Relaxed structures from a DFT study of these cases:
- an O vacancy with added 2 F near the interface of amorphous Al2O3 on amorphous SiO2
- an O vacancy near the interface of amorphous Al2O3 on amorphous SiO2

They can include metastable forms and reference structures, such as a clean host or a free molecule. Learned potentials proposed many of the starting structures, and made any amorphous part.

A periodic cell (Al52F2O147Si35), relaxed in r2SCAN:
236
Lattice="11 0 0 0 11 0 0 0 24.3453" pbc="T T T"
Al 5.353 1.002 0.131
Al 2.48 2.892 0.149
Al 2.377 8.41 0.053
O 2.865 6.334 0.227
Si 7.11 7.425 0.243
O 1.02 1.937 0.339
Si 8.878 5.165 0.414
O 4.181 8.715 0.351
O 4.07 2.161 0.5
Al 5.97 4.827 0.584
O 2.364 10.296 0.587
Al 0.847 0.201 0.743
Al 10.496 2.807 0.823
O 7.625 4.354 1.128
O 9.431 1.521 1.153
O 6.05 6.553 1.175
Al 9.835 7.762 1.245
O 8.078 8.32 1.24
Al 3.818 10.018 1.608
O 5.127 0.191 1.734
O 9.511 6.042 1.658
O 1.862 8.005 1.705
O 2.612 3.671 1.776
Al 2.368 6.323 1.954
O 5.413 4.115 2.076
Al 4.157 2.945 2.179
O 10.901 3.531 2.382
Al 8.497 1.268 2.549
O 0.61 10.857 2.496
O 10.511 8.534 2.608
Al 7.398 9.098 2.828
O 7.485 10.84 2.775
O 1.166 5.527 2.941
Al 5.419 6.781 2.92
Al 1.249 9.188 2.887
Al 7.117 4.113 2.993
Al 10.304 5.135 2.985
O 5.786 8.47 2.952
O 7.075 2.274 3.086
Al 1.491 3.677 3.206
O 3.673 6.439 3.2
O 3.056 9.875 3.181
Al 5.92 0.862 3.258
O 4.41 1.987 3.628
O 8.748 4.369 3.685
Al 0.314 0.864 3.91
O 9.6 1.367 3.942
O 1.645 1.988 3.902
O 6.361 5.616 3.92
O 8.378 8.39 4.078
O 10.15 6.271 4.306
Al 10.189 7.997 4.338
O 2.75 4.069 4.434
O 0.98 8.535 4.524
Al 3.861 10.276 4.685
O 5.543 10.829 4.679
Al 3.031 5.748 4.801
Al 3.154 2.332 4.982
O 10.868 3.386 5.347
Al 9.131 5.204 5.341
Al 9.411 2.417 5.359
O 0.243 10.889 5.442
O 2.993 0.525 5.597
O 3.562 8.8 5.627
O 4.417 5.695 5.825
Al 6.227 5.943 5.757
Al 7.882 8.225 5.789
O 7.998 6.399 5.994
Al 1.875 8.321 5.984
O 8.379 3.667 6.056
O 7.974 10.055 6.081
Al 6.501 0.034 6.222
O 2.01 6.586 6.156
O 6.1 7.735 6.153
O 9.826 8.345 6.184
Al 9.678 10.468 6.432
Al 1.59 0.142 6.579
O 6.552 1.676 6.59
O 9.511 1.281 6.692
O 3.55 2.955 6.662
O 10.317 5.514 6.706
Al 4.731 8.525 6.906
Al 0.011 3.965 6.975
O 6.124 4.602 7.028
Al 7.123 3.166 7.145
Al 4.365 4.533 7.265
O 5.626 9.986 7.275
O 1.687 9.512 7.359
Al 9.834 6.938 7.603
O 1.286 1.473 7.671
O 1.576 4.239 7.654
Al 1.862 5.945 7.89
Al 2.544 2.803 8.215
O 10.116 10.532 8.158
Al 10.525 1.355 8.294
O 10.152 3.151 8.32
O 3.576 5.846 8.352
O 0.469 6.981 8.472
O 4 8.742 8.535
O 8.81 8.111 8.568
O 8.714 5.691 8.698
O 4.292 3.562 8.945
O 7.385 3.27 8.953
Al 2.435 9.387 9.022
Al 5.776 9.582 9.009
Al 8.993 4.059 9.288
Al 9.036 9.697 9.305
O 7.4 10.38 9.318
Al 7.747 6.966 9.4
O 6.215 7.849 9.612
O 5.119 0.087 9.726
Al 5.844 3.594 9.829
O 1.996 2.768 9.915
O 2.466 10.875 9.957
O 10.898 1.236 10.134
Al 3.731 5.313 10.133
O 1.75 5.473 10.144
Al 0.66 6.905 10.255
O 1.898 8.216 10.329
O 5.594 5.22 10.416
Al 6.742 0.593 10.535
O 10.042 9.967 10.703
Al 1.654 1.282 10.785
O 9.759 4.152 10.858
O 8.377 1.119 10.977
O 5.994 2.372 11.121
O 7.767 6.481 11.14
O 4.006 6.845 11.128
F 8.123 8.783 11.144
Al 4.069 10.809 11.103
Si 9.833 0.467 11.168
Al 1.535 3.982 11.249
Al 5.861 6.883 11.222
O 10.276 7.249 11.206
Si 2.947 7.973 11.63
O 3.324 4.152 11.688
Si 8.855 7.495 11.885
O 3.716 9.31 11.88
O 5.85 10.88 11.952
O 3.145 0.982 12.054
O 1.029 2.414 12.187
O 7.608 3.97 12.347
Si 9.185 4.234 12.349
Si 6.451 2.92 12.636
O 0.884 4.997 12.555
O 10.332 0.642 12.701
O 2.022 7.38 12.799
O 6.044 7.68 12.793
F 9.329 5.664 13.041
Si 10.888 2.035 13.314
O 5.308 3.828 13.334
Si 3.702 3.994 13.284
O 9.801 3.198 13.384
O 8.59 7.991 13.39
Si 6.121 0.184 13.515
O 6.871 1.643 13.543
Si 1.636 5.978 13.564
Si 3.271 1.066 13.694
Si 7.048 8.311 13.88
O 3.136 2.648 14.017
O 3.048 5.268 14.047
O 6.915 9.939 14.126
O 4.672 0.438 14.193
O 2.135 0.168 14.402
O 0.673 6.368 14.781
O 0.245 1.795 14.861
O 6.899 7.671 15.345
Si 1.1 0.622 15.569
O 0.203 10.415 16.115
Si 10.988 6.503 16.221
O 10.399 7.995 16.446
O 9.769 5.454 16.451
O 1.939 1.243 16.781
Si 6.807 7.803 16.942
Si 10.681 9.371 17.238
O 1.119 6.201 17.323
O 5.376 7.174 17.342
O 7.014 9.388 17.372
O 8.122 1.166 17.601
O 7.81 6.739 17.632
O 1.619 3.643 17.704
Si 8.838 5.511 17.787
O 3.11 8.135 17.888
O 8.192 4.001 17.956
O 9.399 9.949 18.01
Si 1.865 2.115 18.119
Si 7.924 10.571 18.092
Si 1.817 5.133 18.293
O 3.39 5.539 18.322
Si 4.155 6.979 18.338
O 0.721 9.101 18.43
Si 8.003 2.505 18.587
O 3.272 1.976 18.912
Si 2.218 8.954 18.946
O 9.753 6.012 19.035
O 0.734 1.483 19.126
O 2.851 10.411 19.107
O 6.515 2.292 19.228
O 7.284 10.776 19.582
O 1.09 5.144 19.748
O 9.056 2.394 19.842
Si 3.353 0.699 19.912
O 4.631 7.209 19.883
Si 6.353 0.978 20.184
O 4.853 0.444 20.33
Si 10.657 5.657 20.334
O 2.279 8.141 20.35
Si 0.763 1.27 20.753
O 9.685 4.633 21.125
Si 3.589 7.527 21.09
O 2.319 0.972 21.153
Si 9.649 3.047 21.218
O 10.78 0.128 21.307
O 0.203 2.622 21.425
O 0.009 6.738 21.447
O 6.704 1.419 21.666
O 3.293 6.207 21.954
O 4.267 8.64 22.046
O 9.923 8.893 22.118
O 8.8 2.598 22.513
Si 0.026 7.818 22.632
Si 10.019 10.429 22.571
O 8.532 0.009 22.827
Si 7.753 1.42 22.877
O 1.528 8.338 22.921
O 2.465 4.059 23.264
Si 3.395 5.361 23.323
Si 5.038 9.158 23.336
O 5.133 10.73 23.354
O 6.445 8.362 23.494
O 4.936 4.918 23.595
O 7.994 6.246 23.875
O 10.803 10.47 23.965
O 10.515 7.342 24.09
O 6.89 1.724 24.206
O 9.99 4.192 24.22

A periodic cell (Al52F2O147Si35, charge +1, net moment 1 μB), relaxed in r2SCAN:
236
Lattice="11 0 0 0 11 0 0 0 24.3453" pbc="T T T"
Al 2.389 8.399 0.037
Al 5.368 1.003 0.12
Al 2.499 2.893 0.134
O 2.878 6.334 0.207
Si 7.125 7.422 0.23
O 1.039 1.94 0.34
O 4.191 8.716 0.343
Si 8.903 5.167 0.412
O 4.085 2.16 0.496
Al 5.998 4.821 0.574
O 2.363 10.291 0.582
Al 0.851 0.204 0.733
Al 10.519 2.812 0.819
O 7.653 4.354 1.135
O 9.458 1.525 1.154
O 6.07 6.549 1.169
Al 9.852 7.762 1.222
O 8.093 8.316 1.23
Al 3.822 10.025 1.586
O 5.138 0.191 1.727
O 9.531 6.044 1.664
O 1.872 7.995 1.693
O 2.633 3.681 1.766
Al 2.385 6.315 1.932
O 5.438 4.114 2.073
Al 4.178 2.946 2.166
O 10.922 3.539 2.385
Al 8.511 1.263 2.536
O 0.618 10.86 2.492
O 10.522 8.532 2.591
Al 7.417 9.094 2.809
O 7.498 10.836 2.767
Al 5.442 6.774 2.903
Al 1.261 9.191 2.859
Al 7.137 4.108 2.985
Al 10.326 5.141 2.988
O 1.198 5.532 2.964
O 5.813 8.459 2.967
O 7.094 2.27 3.091
Al 5.935 0.859 3.242
Al 1.517 3.674 3.193
O 3.696 6.434 3.175
O 3.069 9.875 3.167
O 4.424 1.988 3.623
O 8.768 4.356 3.704
Al 0.323 0.866 3.902
O 9.607 1.358 3.939
O 1.656 1.988 3.904
O 6.381 5.614 3.925
O 8.398 8.4 4.076
O 10.159 6.274 4.315
Al 10.202 8.002 4.314
O 2.769 4.062 4.433
O 0.982 8.555 4.507
Al 3.873 10.285 4.663
O 5.557 10.832 4.673
Al 3.034 5.752 4.755
Al 3.169 2.335 4.974
Al 9.403 2.418 5.341
Al 9.131 5.208 5.339
O 10.875 3.358 5.373
O 0.255 10.892 5.448
O 3.015 0.532 5.598
O 3.568 8.818 5.624
Al 6.223 5.949 5.749
O 4.409 5.706 5.809
Al 7.879 8.229 5.773
O 8.007 6.408 6.01
Al 1.881 8.336 5.957
O 8.389 3.67 6.081
O 2.001 6.595 6.111
O 7.975 10.05 6.094
Al 6.506 0.041 6.208
O 6.104 7.739 6.16
O 9.843 8.36 6.186
Al 9.69 10.44 6.412
Al 1.61 0.149 6.566
O 6.548 1.678 6.601
O 9.504 1.262 6.675
O 3.54 2.963 6.68
O 10.315 5.508 6.716
Al 4.739 8.545 6.895
Al 10.994 3.954 6.986
O 6.108 4.614 7.038
Al 7.107 3.176 7.139
Al 4.344 4.556 7.249
O 5.635 10.004 7.278
O 1.692 9.518 7.356
Al 9.831 6.949 7.58
O 1.277 1.459 7.684
O 1.554 4.242 7.675
Al 1.847 5.959 7.814
Al 10.505 1.347 8.231
Al 2.526 2.813 8.222
O 10.086 10.533 8.176
O 10.144 3.126 8.348
O 3.548 5.877 8.33
O 0.473 6.979 8.457
O 4.017 8.762 8.538
O 8.797 8.119 8.556
O 8.709 5.696 8.709
O 7.365 3.274 8.956
O 4.25 3.61 8.977
Al 2.445 9.39 9.011
Al 5.743 9.613 9.008
Al 8.972 4.06 9.283
Al 8.961 9.708 9.269
Al 7.728 6.972 9.382
O 7.367 10.431 9.353
O 6.233 7.908 9.641
O 5.075 0.114 9.736
Al 5.828 3.634 9.825
O 1.947 2.744 9.93
O 2.446 10.86 9.986
Al 3.719 5.331 10.112
O 10.884 1.152 10.16
O 1.76 5.46 10.173
Al 0.695 6.891 10.229
O 1.907 8.22 10.314
O 5.608 5.268 10.395
Al 6.665 0.654 10.536
O 10.082 10.102 10.671
Al 1.695 1.265 10.836
O 9.731 4.125 10.863
O 8.312 1.186 10.982
O 5.971 2.419 11.13
O 7.779 6.554 11.132
O 4.003 6.855 11.13
F 8.361 8.862 11.089
Al 4.059 10.798 11.135
Al 5.852 6.928 11.224
O 10.335 7.277 11.2
Si 9.75 0.612 11.251
Al 1.539 3.982 11.269
Si 2.934 7.972 11.634
O 3.322 4.143 11.698
Si 8.92 7.459 11.904
O 3.7 9.306 11.912
O 5.827 10.911 11.962
O 3.137 0.987 12.073
O 0.987 2.386 12.199
O 7.598 4.01 12.375
Si 9.176 4.257 12.356
O 0.865 4.968 12.578
Si 6.431 2.963 12.652
O 10.222 0.706 12.773
O 1.985 7.368 12.774
O 6.066 7.737 12.777
F 9.324 5.737 12.973
Si 3.688 4.016 13.3
Si 10.873 2.083 13.38
O 9.805 3.267 13.426
O 5.295 3.867 13.356
O 8.607 8.052 13.359
Si 6.11 0.216 13.53
O 6.858 1.675 13.539
Si 1.606 5.981 13.571
Si 3.258 1.083 13.722
Si 7.066 8.351 13.879
O 3.12 2.666 14.023
O 3.027 5.29 14.051
O 6.932 9.98 14.117
O 4.662 0.458 14.21
O 2.106 0.19 14.403
O 0.629 6.388 14.764
O 0.239 1.82 14.909
O 6.932 7.699 15.332
Si 1.097 0.629 15.606
O 0.192 10.425 16.129
Si 10.971 6.513 16.225
O 9.751 5.464 16.44
O 10.391 8.007 16.452
O 1.961 1.242 16.796
Si 6.81 7.818 16.938
O 1.122 6.196 17.295
O 5.367 7.197 17.3
Si 10.675 9.376 17.259
O 7.017 9.402 17.366
O 8.12 1.172 17.605
O 7.797 6.743 17.628
O 1.639 3.645 17.691
Si 8.827 5.515 17.786
O 3.108 8.153 17.876
O 8.186 4.005 17.954
O 9.397 9.955 18.029
Si 1.881 2.124 18.136
Si 7.922 10.581 18.104
Si 1.826 5.139 18.277
O 3.395 5.555 18.298
Si 4.159 6.996 18.315
O 0.723 9.103 18.439
Si 7.999 2.511 18.594
O 3.285 1.984 18.929
Si 2.224 8.962 18.949
O 9.755 6.019 19.02
O 0.743 1.496 19.132
O 2.849 10.421 19.116
O 6.512 2.295 19.234
O 7.282 10.782 19.591
O 1.094 5.15 19.728
O 9.056 2.401 19.844
Si 3.357 0.703 19.928
O 4.649 7.22 19.856
Si 6.351 0.984 20.195
O 4.856 0.441 20.346
Si 10.662 5.664 20.318
O 2.295 8.136 20.344
Si 0.766 1.276 20.76
O 9.694 4.644 21.116
Si 3.612 7.525 21.072
O 2.321 0.98 21.165
Si 9.65 3.058 21.219
O 10.789 0.126 21.308
O 0.201 2.624 21.434
O 0.019 6.752 21.422
O 6.702 1.432 21.676
O 3.324 6.202 21.936
O 4.282 8.638 22.035
O 9.919 8.893 22.124
O 8.798 2.621 22.516
Si 0.031 7.818 22.618
Si 10.022 10.43 22.569
O 8.54 0.024 22.823
Si 7.761 1.434 22.877
O 1.53 8.342 22.912
O 2.485 4.059 23.25
Si 3.417 5.359 23.305
Si 5.051 9.156 23.325
O 5.144 10.729 23.351
O 6.457 8.359 23.486
O 4.955 4.913 23.594
O 8.008 6.237 23.872
O 10.8 10.466 23.969
O 10.525 7.319 24.073
O 6.906 1.729 24.217
O 10.019 4.198 24.221

A periodic cell (Al52F2O147Si35, charge +2), relaxed in r2SCAN:
236
Lattice="11 0 0 0 11 0 0 0 24.3453" pbc="T T T"
Al 2.405 8.375 0.045
Al 5.344 0.99 0.132
Al 2.486 2.89 0.135
O 2.868 6.333 0.2
Si 7.11 7.411 0.232
O 1.034 1.926 0.359
Si 8.878 5.147 0.395
O 4.205 8.688 0.369
O 4.064 2.151 0.501
Al 5.978 4.814 0.562
O 2.389 10.269 0.59
Al 0.89 0.184 0.748
Al 10.51 2.793 0.813
O 7.632 4.34 1.126
O 9.428 1.528 1.17
O 6.052 6.538 1.168
Al 9.832 7.764 1.226
O 8.074 8.304 1.239
O 9.528 6.034 1.629
Al 3.84 9.992 1.613
O 5.132 0.187 1.741
O 1.863 7.974 1.695
O 2.611 3.678 1.775
Al 2.377 6.294 1.931
O 5.418 4.104 2.062
Al 4.158 2.937 2.166
O 10.889 3.525 2.383
O 0.624 10.833 2.497
Al 8.496 1.251 2.564
O 10.519 8.512 2.6
Al 7.398 9.082 2.825
O 7.487 10.826 2.784
O 1.15 5.511 2.92
Al 5.417 6.767 2.904
Al 1.269 9.162 2.877
Al 7.101 4.1 2.972
Al 10.311 5.143 2.957
O 5.788 8.454 2.963
O 7.087 2.27 3.104
Al 1.491 3.66 3.204
O 3.67 6.411 3.192
O 3.067 9.845 3.183
Al 5.921 0.856 3.261
O 4.411 1.989 3.624
O 8.742 4.411 3.67
Al 0.321 0.826 3.913
O 1.635 1.976 3.903
O 6.36 5.599 3.917
O 9.61 1.347 3.95
O 8.387 8.372 4.079
O 10.156 6.26 4.309
Al 10.196 8.004 4.329
O 2.729 4.06 4.445
O 0.986 8.518 4.523
Al 3.87 10.255 4.684
O 5.548 10.823 4.683
Al 3.038 5.738 4.8
Al 3.158 2.314 4.97
Al 9.129 5.181 5.344
Al 9.423 2.361 5.386
O 10.867 3.357 5.358
O 0.251 10.866 5.456
O 2.999 0.514 5.588
O 3.57 8.788 5.639
O 4.423 5.678 5.822
Al 6.23 5.935 5.753
Al 7.881 8.209 5.79
O 8.398 3.636 6.045
O 8.005 6.383 5.985
Al 1.883 8.311 5.988
O 7.988 10.032 6.088
Al 6.516 0.014 6.216
O 2.017 6.57 6.154
O 6.107 7.72 6.163
O 9.847 8.337 6.185
Al 9.698 10.403 6.464
Al 1.608 0.131 6.581
O 6.591 1.66 6.579
O 9.535 1.232 6.714
O 3.554 2.943 6.652
O 10.321 5.492 6.697
Al 4.744 8.523 6.917
Al 0.026 3.939 6.987
O 6.135 4.588 7.016
Al 7.133 3.157 7.147
Al 4.377 4.518 7.263
O 5.641 9.982 7.282
O 1.695 9.505 7.367
Al 9.854 6.937 7.602
O 1.297 1.457 7.681
O 1.592 4.22 7.659
Al 1.883 5.931 7.889
Al 2.565 2.783 8.227
O 10.11 10.51 8.208
Al 10.54 1.331 8.304
O 10.155 3.127 8.326
O 3.597 5.83 8.35
O 0.487 6.965 8.459
O 8.817 8.111 8.548
O 4.014 8.746 8.545
O 8.739 5.687 8.69
O 4.298 3.525 8.926
O 7.389 3.271 8.95
Al 2.451 9.395 9.03
Al 5.775 9.594 9.02
Al 8.996 4.053 9.291
O 7.396 10.396 9.347
Al 7.756 6.966 9.386
Al 9.008 9.674 9.351
O 6.231 7.86 9.609
O 5.113 0.105 9.729
Al 5.843 3.597 9.826
O 1.989 2.756 9.927
O 2.47 10.88 9.973
Al 3.735 5.332 10.149
O 1.773 5.465 10.122
O 10.917 1.218 10.162
Al 0.692 6.899 10.242
O 1.912 8.218 10.325
O 5.592 5.228 10.396
Al 6.722 0.625 10.539
O 10.068 10.036 10.732
Al 1.691 1.276 10.835
O 9.769 4.137 10.858
O 8.364 1.164 10.966
O 5.996 2.396 11.129
O 7.771 6.476 11.123
O 4.012 6.854 11.138
F 8.244 8.759 11.053
Al 4.085 10.82 11.125
Si 9.808 0.545 11.219
Al 5.867 6.897 11.211
O 10.305 7.251 11.172
Al 1.54 3.986 11.252
Si 2.955 7.987 11.638
O 3.324 4.159 11.687
Si 8.895 7.432 11.89
O 3.731 9.318 11.886
O 5.851 10.909 11.96
O 3.143 0.984 12.078
O 1.026 2.428 12.207
Si 9.196 4.256 12.347
O 7.624 3.988 12.358
O 0.878 5.042 12.515
Si 6.451 2.952 12.646
O 10.278 0.714 12.747
O 2.017 7.405 12.798
O 6.076 7.726 12.757
F 9.326 5.734 12.973
O 5.313 3.874 13.328
Si 3.705 4.016 13.29
O 8.61 8.041 13.345
Si 10.894 2.087 13.362
O 9.844 3.289 13.425
Si 6.129 0.214 13.527
O 6.873 1.675 13.548
Si 1.623 6.005 13.558
Si 3.28 1.084 13.725
Si 7.072 8.35 13.856
O 3.151 2.67 14.023
O 3.026 5.285 14.039
O 6.944 9.973 14.114
O 4.682 0.454 14.207
O 2.14 0.203 14.439
O 0.625 6.381 14.747
O 0.249 1.825 14.899
O 6.924 7.692 15.31
Si 1.099 0.644 15.608
O 0.213 10.416 16.119
Si 10.954 6.528 16.196
O 9.747 5.465 16.43
O 10.347 8.015 16.415
O 1.902 1.261 16.841
Si 6.812 7.843 16.906
Si 10.667 9.372 17.229
O 1.109 6.26 17.281
O 5.361 7.265 17.301
O 7.034 9.425 17.328
O 8.108 1.197 17.599
O 7.778 6.754 17.609
O 1.685 3.713 17.657
Si 8.811 5.53 17.763
O 3.144 8.276 17.925
O 8.164 4.025 17.957
O 9.407 9.988 18.008
Si 1.885 2.198 18.136
Si 7.928 10.597 18.076
Si 1.831 5.206 18.249
O 3.388 5.651 18.291
Si 4.165 7.079 18.329
O 0.688 9.043 18.424
Si 7.982 2.53 18.586
O 3.3 2.015 18.904
O 9.735 6.048 18.998
Si 2.174 8.999 18.989
O 0.745 1.683 19.2
O 2.658 10.498 19.238
O 6.505 2.294 19.25
O 7.286 10.777 19.568
O 1.093 5.194 19.703
O 9.039 2.43 19.843
Si 3.331 0.769 19.942
O 4.657 7.26 19.876
Si 6.326 0.951 20.165
O 4.832 0.392 20.268
Si 10.664 5.713 20.28
O 2.275 8.13 20.358
Si 0.79 1.372 20.804
O 9.714 4.688 21.089
Si 3.6 7.524 21.079
O 2.362 1.169 21.207
Si 9.575 3.115 21.221
O 10.919 0.107 21.296
O 10.991 6.808 21.391
O 0.074 2.595 21.579
O 6.627 1.361 21.674
O 3.3 6.191 21.925
O 4.241 8.624 22.075
O 9.914 8.954 22.118
O 8.582 2.8 22.456
Si 0.008 7.85 22.604
Si 10.08 10.495 22.551
O 8.64 0.185 22.761
Si 7.709 1.494 22.848
O 1.508 8.348 22.934
O 2.453 4.058 23.255
Si 3.398 5.35 23.294
Si 5.044 9.142 23.343
O 5.129 10.713 23.366
O 6.459 8.355 23.482
O 4.932 4.899 23.584
O 7.985 6.223 23.864
O 10.466 7.357 24.045
O 10.814 10.49 23.975
O 6.878 1.725 24.209
O 9.994 4.168 24.207

A periodic cell (Al52F2O147Si35, charge +1, net moment 1 μB), relaxed in r2SCAN:
236
Lattice="11 0 0 0 11 0 0 0 24.3453" pbc="T T T"
Al 5.336 0.956 0.14
Al 2.415 8.333 0.051
Al 2.521 2.905 0.163
O 2.89 6.294 0.194
Si 7.142 7.354 0.216
O 4.222 8.631 0.343
O 1.092 1.925 0.402
Si 8.926 5.097 0.408
O 4.081 2.142 0.536
Al 6.029 4.755 0.568
O 2.421 10.207 0.648
Al 0.948 0.175 0.74
Al 10.553 2.767 0.85
O 9.435 1.526 1.137
O 7.679 4.29 1.147
O 6.101 6.482 1.173
Al 9.86 7.707 1.205
O 8.105 8.261 1.207
O 5.115 0.158 1.747
O 9.56 5.984 1.654
O 1.903 7.925 1.713
Al 3.892 9.891 1.661
O 2.655 3.708 1.806
Al 2.403 6.235 1.935
O 5.456 4.072 2.075
Al 4.182 2.923 2.206
O 10.947 3.498 2.421
Al 8.486 1.222 2.501
O 10.54 8.51 2.546
O 0.653 10.848 2.489
O 7.477 10.8 2.732
Al 7.401 9.062 2.757
Al 1.291 9.167 2.843
Al 5.454 6.739 2.898
O 5.772 8.449 2.856
Al 7.123 4.059 2.989
Al 10.335 5.096 3.002
O 1.214 5.497 3.021
O 7.084 2.225 3.114
Al 5.909 0.823 3.247
O 3.718 6.373 3.177
O 3.091 9.806 3.231
Al 1.539 3.652 3.252
O 4.424 1.984 3.674
O 8.749 4.297 3.726
Al 0.313 0.856 3.887
O 9.583 1.305 3.901
O 6.363 5.567 3.949
O 1.664 1.971 3.963
O 8.386 8.355 4.008
O 10.108 6.255 4.298
Al 10.201 7.989 4.267
O 2.814 4.033 4.51
O 0.964 8.555 4.481
O 5.531 10.791 4.649
Al 3.029 5.749 4.765
Al 3.874 10.185 4.762
Al 3.172 2.3 5.049
Al 9.325 2.361 5.29
O 10.8 3.299 5.349
Al 9.089 5.188 5.319
O 0.214 10.864 5.408
O 3.008 0.49 5.665
Al 7.893 8.224 5.715
O 3.555 8.701 5.693
Al 6.178 5.934 5.764
O 6.104 7.801 5.765
O 4.336 5.872 5.935
Al 1.854 8.283 5.928
O 1.841 6.529 5.963
O 7.934 10.032 6.045
O 7.994 6.383 6.084
O 9.805 8.363 6.11
O 8.403 3.641 6.152
Al 6.457 10.987 6.178
Al 9.655 10.386 6.347
Al 1.544 0.077 6.542
O 9.454 1.208 6.64
O 6.532 1.615 6.623
O 10.298 5.48 6.701
O 3.429 2.979 6.877
O 5.981 4.494 6.909
Al 10.714 3.824 6.99
Al 4.8 8.274 6.95
Al 7.046 3.137 7.149
O 5.519 9.924 7.16
O 1.55 9.449 7.313
Al 4.233 4.65 7.373
Al 9.624 6.891 7.543
Al 1.456 5.88 7.578
O 1.101 1.329 7.688
O 1.27 4.144 7.671
O 5.932 7.158 7.985
Al 2.173 2.719 8.168
O 9.87 10.422 8.161
Al 10.331 1.214 8.276
O 3.095 5.877 8.291
O 8.416 8.071 8.291
O 10.005 3.001 8.424
O 0.275 6.991 8.407
O 3.879 8.836 8.49
O 8.732 5.679 8.756
Al 5.357 9.887 8.894
O 7.314 3.35 8.951
Al 2.28 9.308 8.969
Al 8.544 9.658 8.999
Al 7.381 6.762 9.121
O 4.374 4.076 9.192
O 7.043 10.489 9.254
Al 8.936 4.039 9.359
O 4.789 0.349 9.708
O 1.826 2.661 9.919
Al 5.954 3.973 9.916
Al 3.278 5.294 10.047
O 2.247 10.743 9.988
O 10.677 0.855 10.146
O 6.258 5.714 10.215
Al 0.525 6.863 10.161
O 1.853 8.075 10.232
O 1.444 5.36 10.269
F 5.575 8.638 10.251
Al 6.434 0.799 10.473
Al 1.45 1.156 10.793
O 8.138 1.183 10.842
O 7.671 7.582 10.753
O 9.173 9.735 10.776
O 9.64 4.176 10.946
O 5.885 2.606 11.103
O 3.975 6.706 11.063
Al 3.858 10.762 11.127
Si 9.462 0.37 11.154
O 10.26 7.408 11.165
Al 1.29 3.88 11.346
Al 5.821 7.175 11.28
Si 2.863 7.848 11.562
Si 8.946 8.196 11.551
O 3.103 4.132 11.7
O 5.639 0.001 11.906
O 3.574 9.211 11.876
O 2.893 0.901 12.077
O 0.717 2.258 12.144
O 7.451 4.141 12.383
Si 9.064 4.317 12.447
O 9.962 0.507 12.673
Si 6.31 3.055 12.657
O 0.685 4.82 12.728
O 1.883 7.225 12.659
O 6.029 7.676 12.917
F 9.194 5.739 13.102
O 8.543 8.479 13.07
Si 10.579 1.905 13.296
O 5.123 3.902 13.344
Si 3.51 4.015 13.292
O 9.537 3.111 13.383
Si 5.946 0.288 13.48
O 6.725 1.732 13.493
Si 1.456 5.933 13.583
Si 3.073 1.074 13.71
Si 7.079 8.462 13.847
O 2.923 2.659 13.98
O 2.884 5.277 14.086
O 6.744 10.055 14.095
O 4.513 0.521 14.174
O 1.992 0.167 14.472
O 0.521 6.499 14.745
O 10.964 1.63 14.82
O 7.193 7.8 15.302
Si 0.927 0.603 15.62
Si 10.89 6.546 16.22
O 0.142 10.351 16.209
O 9.725 5.438 16.45
O 10.228 7.996 16.514
O 1.698 1.357 16.788
Si 6.878 7.866 16.891
O 1.099 6.293 17.244
O 5.376 7.332 17.172
Si 10.62 9.324 17.346
O 7.076 9.435 17.361
O 1.684 3.767 17.645
O 7.748 6.723 17.632
O 8.133 1.187 17.666
Si 8.798 5.511 17.792
O 3.19 8.349 17.911
O 8.152 4.01 17.987
Si 1.808 2.243 18.117
Si 1.843 5.262 18.222
O 3.401 5.712 18.205
Si 4.207 7.129 18.248
O 9.414 9.975 18.177
Si 7.936 10.598 18.159
O 0.691 8.943 18.471
Si 7.974 2.525 18.644
O 3.249 1.985 18.811
O 9.739 6.037 19.005
Si 2.19 8.984 19.005
O 0.692 1.765 19.214
O 6.485 2.296 19.275
O 2.578 10.509 19.26
O 7.239 10.776 19.62
O 1.125 5.251 19.685
O 4.724 7.243 19.8
Si 3.284 0.792 19.912
O 9.015 2.445 19.906
Si 6.289 0.967 20.205
O 4.783 0.428 20.255
Si 10.685 5.732 20.286
O 2.35 8.089 20.346
Si 0.754 1.39 20.811
Si 3.689 7.49 21.035
O 9.767 4.7 21.119
O 10.949 0.065 21.24
O 2.343 1.241 21.177
Si 9.554 3.139 21.283
O 0.005 6.858 21.361
O 6.592 1.349 21.716
O 0.024 2.556 21.653
O 3.402 6.166 21.908
O 4.327 8.599 22.022
O 9.905 8.96 22.18
O 8.511 2.874 22.49
Si 10.111 10.512 22.532
Si 0.022 7.859 22.614
O 8.69 0.253 22.73
Si 7.703 1.518 22.863
O 1.531 8.341 22.937
O 2.506 4.037 23.247
Si 3.451 5.33 23.287
Si 5.071 9.099 23.332
O 5.145 10.671 23.38
O 6.481 8.3 23.476
O 4.979 4.868 23.595
O 8.022 6.16 23.867
O 10.885 10.546 23.932
O 10.512 7.288 24.043
O 6.871 1.698 24.239
O 10.061 4.14 24.23
